Compound; Case; Functional; Remark; Isotropic Ga-69 hyperfine coupling constant of the atom with the largest spin density, charge state 0 [MHz]
an As vacancy near the interface of Al2O3 on cation-terminated In0.5Ga0.5As(001); 7.9 Å into the In0.5Ga0.5As from interface 1, the upper cation-terminated (001) face of In0.5Ga0.5As against Al2O3, at a site bonded to 2 Ga + 2 In; HSE06; "one site in one model; this method missed its lab check"; 1929.1
interstitial hydrogen close to the interface between Si3N4 and GaN(1-100); 5.8 Å into the GaN from interface 2, bonded to 1 Ga + 1 N at charge +1, bonded to 3 Ga at charge -1; HSE06; "one site in one model; the H stays a proton, with its electrons on the stack's own atoms; this method missed its lab check"; 2071.4